## VMoGaC [P-6m2, No. 187]
r²SCAN results
L*: 74
redness (a*): -1
CIELAB yellow-blue coordinate b*: -4
C*ab: 4

## SrIr2Al2 [P4/nmm]
r²SCAN results
L*: 80
redness (a*): 0.00
CIELAB yellow-blue coordinate b*: 1
C*ab: 1

## CrMnCoSi [F-43m, No. 216]
r²SCAN results
L*: 75
redness (a*): -2
CIELAB yellow-blue coordinate b*: -5
C*ab: 5

## Ba3Ta2O7 [I4/mmm]
r²SCAN results
L*: 36
redness (a*): 54
CIELAB yellow-blue coordinate b*: 23
C*ab: 58

## SrPdAl [P4/nmm, No. 129]
r²SCAN results
L*: 87
redness (a*): -3
CIELAB yellow-blue coordinate b*: 16
C*ab: 16

## La4SnSbTe2 [P2/m, No. 10]
r2SCAN+rVV10 results
L*: 66
redness (a*): -3
CIELAB yellow-blue coordinate b*: 2
C*ab: 3

## LaYAuZn [P4mm, No. 99]
r²SCAN results
L*: 78
redness (a*): 3
CIELAB yellow-blue coordinate b*: -3
C*ab: 4

## BaSrInGa [Amm2, No. 38]
r²SCAN results
L*: 76
redness (a*): -3
CIELAB yellow-blue coordinate b*: 1
C*ab: 3

## Ti2NbAl3 [Cmmm, No. 65]
r²SCAN results
L*: 76
redness (a*): 0.00
CIELAB yellow-blue coordinate b*: 1
C*ab: 1

## AuBi2 [Fm-3m]
r2SCAN+rVV10 results
L*: 88
redness (a*): -4
CIELAB yellow-blue coordinate b*: 2
C*ab: 5

## CsHgBr3 [Pm-3m, No. 221]
r2SCAN+rVV10 results
L*: 46
redness (a*): 0.00
CIELAB yellow-blue coordinate b*: -3
C*ab: 3

## FePd [P4/nmm]
r²SCAN results
L*: 82
redness (a*): 1
CIELAB yellow-blue coordinate b*: 1
C*ab: 1